Computed values

La2NpN4 in Pbam
functional: r2SCAN
conduction-band effective mass: 1.30 m_e